First-principles data

pair of bare Mo(110) and, as its reference, amorphous SiO$_2$ with 4.1 OH/nm², initial uptake of bis(cyclopentadienyl)dihydridomolybdenum with no inhibitor, precursor at 10 Pa by transition-state theory on optB88-vdW//r2SCAN+rVV10 (no better than guessing on published processes) (remark: r2SCAN+rVV10 missed its lab check on sticking probabilities; first steps on ideal surfaces, not a film's selectivity; one patch of a glass that a learned potential made; the slab has a lower form; this approach missed its lab check on selectivity; uptake on Mo(110) may be too high; uptake on SiO2 may be too high) → log10 of the uptake rate on Mo(110) over that on SiO2 (350 °C) 3.4